Calculated properties

[HSE06] CdMg3S4 (space group P6_3mc): formation energy = -1.38 eV per atom
[r2SCAN+rVV10] Cd3GaSb3 (space group P-6m2): formation energy = 0.14 eV per atom